Ca4GeP4 [P42/nmc], interstitial P, in the growth that favours it most / r²SCAN with HSE06 band edges / defect formation energy ΔHD,q (q = +3, EF = EV) 1.40 eV / defect formation energy ΔHD,q (q = +2, EF = EV) 1.52 eV / defect formation energy ΔHD,q (q = +1, EF = EV) 1.30 eV / defect formation energy ΔHD,q (q = 0, EF = EV) 2.08 eV
rhombohedral CrMnK₃O₈ [R3m], O vacancy, Wyckoff site 9b, x = 0.18, y = 0.82, z = 0.3, at equilibrium with the host's decomposition phases / r²SCAN with HSE06 band edges (remark: further charges may be stable) / defect formation energy ΔHD,q (q = +1, EF = EV) -0.48 eV